Simulation summary

Compound  Symmetry  Functional  Result
rhombohedral PbZnIn2Br6  R-3, No. 148  r2SCAN+rVV10  nearest neighbours (Zn–Br) 2.60 Å; nearest neighbours (Pb–Br) 2.99 Å; nearest neighbours (In–Br) 3.32 Å
trigonal PGO (Pb5Ge3O11)  P3, No. 143  r2SCAN  nearest neighbours (Ge–O) 1.73 Å; nearest neighbours (Pb–O) 2.20 Å
tetragonal Sc2RuGe  P4/mmm, No. 123  r2SCAN  nearest neighbours (Sc–Ru) 2.79 Å; nearest neighbours (Sc–Ge) 2.88 Å
orthorhombic Y5RuBi2  Pnma, No. 62  r2SCAN+rVV10  nearest neighbours (Y–Ru) 2.73 Å; nearest neighbours (Y–Bi) 3.17 Å
monoclinic Re2SbO6  C2/c, No. 15  r2SCAN  nearest neighbours (Re–O) 1.91 Å; nearest neighbours (Sb–O) 2.02 Å
Sc3Pd4Ga  P4/mmm  r2SCAN  nearest neighbours (Pd–Ga) 2.78 Å; nearest neighbours (Sc–Pd) 2.78 Å
orthorhombic Sc5MgIr6  Immm, No. 71  r2SCAN  nearest neighbours (Sc–Ir) 2.73 Å; nearest neighbours (Mg–Ir) 2.77 Å
monoclinic Ba2(CN2)Cl2  C2/m, No. 12  r2SCAN+rVV10  nearest neighbours (C–N) 1.23 Å; nearest neighbours (Ba–N) 2.77 Å; nearest neighbours (Ba–Cl) 3.13 Å
rhombohedral BaPt(BO3)2  R-3, No. 148  r2SCAN  nearest neighbours (B–O) 1.38 Å; nearest neighbours (Pt–O) 2.01 Å; nearest neighbours (Ba–O) 2.68 Å
Na3Ce2SmS6  C2/m  r2SCAN  nearest neighbours (Sm–S) 2.82 Å; nearest neighbours (Ce–S) 2.86 Å; nearest neighbours (Na–S) 2.95 Å
hexagonal ScCo6Si4  P-6m2, No. 187  r2SCAN  nearest neighbours (Co–Si) 2.26 Å; nearest neighbours (Sc–Si) 2.83 Å
orthorhombic Sr2Pd2In  Immm, No. 71  r2SCAN  nearest neighbours (Pd–In) 2.75 Å; nearest neighbours (Sr–Pd) 3.26 Å